First-principles data

With r2SCAN ΔSCF on r2SCAN+rVV10 geometries, we obtain for a surface Al atom (bonded to F and 3 N; 1.7 Å below the adsorbate-free surface's top heavy atom; one of 2 alike) beside reacted HBr (split into Br (on Al) and H (on F)) on F/AlN(0001) at θ = 0.75 F per surface Al (θ = 1.00 nm⁻²) (remark: its lab check passed, but had no case like this; the slab has an unscreened polarization field; other products may be lower) a final-state contribution to the Al 2p3/2 core-level shift relative to the substrate peak of 0.42 eV.